Calculated properties

Cs2AgNbS4 in Fddd, (010) surface, 10.6 Å film
functional: LDA
remark: doubtful: it includes the strain energy of another functional's geometry
surface energy: 0.27 J/m²

cubic TiAs (titanium monoarsenide) in P2₁3, (001) slab, film thickness 5.0 Å
functional: r2SCAN
surface energy: 0.31 J/m²

monoclinic Y₄Co₄Ga in C2/m, (010) slab, film thickness 6.0 Å
functional: HISS
remark: doubtful: it includes the strain energy of another functional's geometry
surface energy: 0.28 J/m²

orthorhombic Ga₃AlP₃As in Pmm2, (010) slab, film thickness 9.7 Å
functional: HSE06
surface energy: 0.84 J/m²

rhombohedral InAlSb₂ in R3m, (11-20) slab, film thickness 11.2 Å
functional: PET-OMat-S+D3(BJ) (machine-learned potential)
surface energy: 0.61 J/m²

Fe2Al in P-3m1, (0001) surface, 12.7 Å film
functional: r2SCAN
surface energy: 2.76 J/m²

monoclinic La₂Fe₂Al₂C in C2/m, (010) slab, film thickness 6.3 Å
functional: r2SCAN+rVV10
surface energy: 1.87 J/m²

Zr3Fe2Ir in P4/mmm, (110) surface, 4.5 Å film
functional: HISS
remark: doubtful: it includes the strain energy of another functional's geometry
surface energy: 1.51 J/m²